Calculated properties

DFT-PBEsol predicts that a neutral Au-on-Mg antisite in BiAu2Mg (P4/mmm, tetragonal) (32-atom cell, from the pure elements) (remark: doubtful) has an E_f of 1.4 eV.